Simulation summary

Calculations on orthorhombic La2PtAuZn4 [Amm2] with HSE12 yield a DOS near E_F (about ±0.2 eV) of 0.371 states/eV per atom.
With GGA-PBEsol, we obtain for MgZr2Sn [I4/mmm] a DOS near E_F (about ±0.2 eV) of 0.605 states/eV per atom, a ⟨v_F⟩ of 4.242 10⁵ m/s, an arithmetic mean of the Voigt and Reuss shear moduli of 51.14 GPa, a Hill Young's modulus E_H of 130.1 GPa, a stiffness matrix element C11 of 137.1 GPa and a stiffness matrix element C12 of 78.17 GPa.